Calculated properties

DFT-PBEsol run on AlNPTl in R3m, at 3 GPa finished: atomic volume = 16.5 Å^3/atom
PET-OMat-S (machine-learned potential) run on Co6Pd in C2/m, +1.2% biaxial strain in the (001) plane finished: atomic volume = 11.7 Å^3/atom
TPSS run on MgSe in P6_3mc finished: atomic volume = 26.8 Å^3/atom
PET-OMat-S (machine-learned potential) run on Co4CuNi3 in Pmmm, -1.5% strain applied along the [010] axis finished: atomic volume = 10.9 Å^3/atom
rVV10 run on Al2I2P2Zn in R3m, at 4 GPa finished: atomic volume = 24.7 Å^3/atom
WC run on GaIn3P4 in R3m finished: atomic volume = 24.5 Å^3/atom
SevenNet-0 (machine-learned potential) run on MgSe2Zn in P4/mmm finished: atomic volume = 20.3 Å^3/atom
DFT (LDA) run on CdHgSe2 in P-4m2 finished: atomic volume = 27.8 Å^3/atom